Computed values

* H/Ge(100)-(2×1) at one H per dimer atom, reaction Ru(EtCp)2 → Ru(EtCp)* + EtCp* (with further changes of bonds; Ru(EtCp)2 = bis(ethylcyclopentadienyl)ruthenium), 1.28 nm² supercell: rev-vdW-DF2//r2SCAN+rVV10 (remark: not checked against measurements; other bonds change too) reaction energy to the adsorbed products relative to the separated reactants (annealed surface) 0.34 eV
* native oxide of molybdenum, modeled as amorphous MoO3 with 4.1 OH per nm², bis(ethylcyclopentadienyl)ruthenium adsorbed on a full inhibitor layer of ethanol (bound by EtOH + OH* → C2H5O* + H2O; 3.4 per nm²), less one molecule per cell,, 1.46 nm² supercell: rev-vdW-DF2//r2SCAN+rVV10 (remark: not checked against measurements; one patch of a glass that a learned potential made; the adsorbed precursor is ionized, so this holds only at about one per cell) molecular adsorption energy (negative if bound) -0.76 eV
* disordered RuO2 layer on Ru(0001), with 3.8 OH per nm² (a model of ruthenium's native oxide), carrying the product of O-H* + MoOF4 → O-MoOF3* + HF, H2 adsorbed, 1.57 nm² cell, gas at 10 Pa: transition-state theory on rev-vdW-DF2//r2SCAN+rVV10 (remark: not checked against measurements; its electronic state is in doubt; one patch of a glass that a learned potential made) log10 θeq of the intact molecule at 250 °C, neglecting reactions -7.5
* amorphous Si3N4 with 4.3 F and 4.3 NH per nm², reaction N-H* + Hf(OtBu)4 → N-Hf(OtBu)3* + tBuOH (Hf(OtBu)4 = tetrakis(tert-butoxo)hafnium), 1.16 nm² cell: rev-vdW-DF2//r2SCAN+rVV10 (remark: not checked against measurements; its edge-sharing tetrahedra may be unusually reactive; one patch of a glass that a learned potential made; the slab has a lower form) energy change of reaction from isolated reactants to adsorbed products -0.96 eV, energy of the separated products relative to the separated reactants -0.28 eV, product desorption energy 0.68 eV
* OH-terminated amorphous TiO2 (4.1 OH nm⁻²), tetrakis(dimethylamido)titanium adsorbed on a full inhibitor layer of acetylacetone (enol) (bound by Hacac + OH* → C5H7O2* + H2O; 2.0 per nm²), 1.46 nm² supercell: r2SCAN+rVV10 (remark: not checked against measurements; one patch of a glass that a learned potential made) molecular adsorption energy (negative if bound) -1.06 eV
* clean platinum (111) surface, reaction C4H9S* → C4H9* + S* at a full inhibitor layer of butanethiol (bound by BuSH → C4H9S* + ½ H2; 5.4 per nm²), 1.67 nm² supercell: transition-state theory on r2SCAN+rVV10 (remark: this method missed its lab check on layers' densities and losses; the loss may only thin the layer; the product can fall back, so it assumes a further step that takes 1 s; the products may lie far above their lowest places; the reference surface relaxed to a lower form; with estimated vibrations) log10 of net reaction events per site per second at 150 °C, disregarding competing reactions -0.2, log10 of net reaction events per site per second at 250 °C, disregarding competing reactions -0.2, log10 of net reaction events per site per second at 350 °C, disregarding competing reactions -0.3, log10 of net reaction events per site per second at 450 °C, disregarding competing reactions -0.3
* amorphous SiO2 with 4.1 OH per nm², reaction O-[C3H9Si]* + Ir(MeCp)(chd) → O-Ir(chd)* + [C3H9Si]MeCp (Ir(MeCp)(chd) = (1,3-cyclohexadiene)(methylcyclopentadienyl)iridium) at a full inhibitor layer of (dimethylamino)trimethylsilane (bound by SiMe3(NMe2) + H* → SiC3H9* + C2H7N; 2.8 per nm²), 1.45 nm² cell: r2SCAN+rVV10 (remark: not checked against measurements; from a constrained structure, not a true saddle; one patch of a glass that a learned potential made; the slab has a lower form) ΔE‡ relative to the separated reactants 3.89 eV, activation energy from the adsorbed state 4.51 eV
* pristine TiN(100), reaction Cu(dmap)2 → C10H23CuN2O2* + H* (by C-H scission, with the H going to the surface's N; Cu(dmap)2 = bis(1-dimethylamino-2-propoxo)copper), 1.78 nm² supercell: RPBE//r2SCAN+rVV10 (remark: r2SCAN+rVV10 missed its lab check on barriers) ΔE‡ relative to the separated reactants 0.41 eV
* amorphous HfO2 with 6.7 OH per nm², reaction O-H* + GaMe3 → O-GaMe2* + CH4 (GaMe3 = trimethylgallium) at a full inhibitor layer of (dimethylamino)trimethylsilane (bound by SiMe3(NMe2) + H* → SiC3H9* + C2H7N; 2.5 per nm²), 1.19 nm² cell, gas at 10 Pa: transition-state theory on rev-vdW-DF2//r2SCAN+rVV10 (remark: not checked against measurements; one patch of a glass that a learned potential made; with estimated vibrations) Arrhenius activation energy Ea with the adsorbed state as initial state, T = 250 °C 0.51 eV, log10 of the surface reaction rate constant relative to the adsorbed state, k in s⁻¹, T = 250 °C 8.2, log10 kr (reverse reaction, kr in s⁻¹) at 250 °C -4.2, log10 of the probability of reaction per gas-surface collision at 250 °C -8.7
* clean ruthenium (0001) surface, reaction Ru(tmm)(CO)3 → Ru(tmm)(CO)2* + CO* (Ru(tmm)(CO)3 = tricarbonyl(trimethylenemethane)ruthenium) at a full inhibitor layer of (tert-butyl)(dimethylamino)dimethylsilane (bound by SiMe2(tBu)(NMe2) → SiC8H20N* + ½ H2; 1.9 per nm²), less one molecule per cell,, 1.57 nm² supercell: rev-vdW-DF2//r2SCAN+rVV10 (remark: not checked against measurements; an unconfirmed saddle) ΔE‡ relative to the separated reactants -3.17 eV, ETS(inhibited) − ETS(uninhibited), each at its best site 0.17 eV
* clean cobalt (0001) surface, bis(ethylcyclopentadienyl)ruthenium adsorbed on a full inhibitor layer of butanal (bound by butanal → C4H7O* + ½ H2; 6.1 per nm²), less one molecule per cell,, 1.47 nm² supercell: rev-vdW-DF2//r2SCAN+rVV10 (remark: not checked against measurements; the reference layer relaxed to a lower form) molecular adsorption energy (negative if bound) -0.46 eV
* Si0.5Ge0.5(100) surface in which each Si–Ge dimer has OH on Si and H on Ge, with the OH alternating between the two sides of the row, reaction O-H* + Ru(EtCp)2 → O-Ru(EtCp)* + EtCpH (Ru(EtCp)2 = bis(ethylcyclopentadienyl)ruthenium), at a gas pressure of 10 Pa, in a 1.22 nm² simulation cell: transition-state theory on optB88-vdW//r2SCAN+rVV10 (remark: r2SCAN+rVV10 missed its lab check on sticking probabilities; one random arrangement of the alloy) Arrhenius activation energy Ea with the adsorbed state as initial state, T = 250 °C 1.81 eV, log10 of the surface reaction rate constant relative to the adsorbed state, k in s⁻¹, T = 250 °C -5.9, log10 kr (reverse reaction, kr in s⁻¹) at 250 °C 7.1, log10 of the probability of reaction per gas-surface collision at 250 °C -13.4